When Ba substituting for Sr in SrPt3P (C2/m) (1 in 6) is calculated with r2SCAN meta-GGA, the lattice constant a is 8.358 Å, the lattice constant b is 8.348 Å and the lattice constant c is 5.370 Å. When Li2Nb2Se3S (P3m1, no. 156) is calculated with r2SCAN meta-GGA, the lattice constant a is 3.483 Å, the lattice constant c is 13.42 Å, the density is 5.522 g/cm³, the mean distance to the nearest neighbour is 2.591 Å and the shortest distance between two atoms is 2.528 Å. When a neutral Ca-on-Cu antisite defect in Ca4IrCu intermetallic (C2/c, no. 15) (24-atom cell) is calculated with r²SCAN+SOC, the density of states within about 0.4 eV of the Fermi level is 0.620 states/eV per atom. When barium tin titanium oxide (Ba2SnTiO6) (Fm-3m, no. 225) is calculated with DFT (PBEsol), the mean electron effective mass is 0.47 m_e.